First-principles data

- near-interface V_S–H complex for h-BN on single-layer MoS2, 1.5 Å inside the MoS2 monolayer, measured from interface 1: HSE06+D3(BJ) (remark: one site in one model; this method missed its lab check) isotropic Mo-95 hyperfine coupling of the atom with the most spin (charge state -1) 27.3 MHz